Compound  Space group  System  Functional  Magnetic moment [Bohr magnetons per atom]
Pd7Fe  Fm-3m  -  PBEsol  0.7
TiRuNiZn  Pmmm  with the lattice vectors of ScRuNiZn  optPBE-vdW  0.0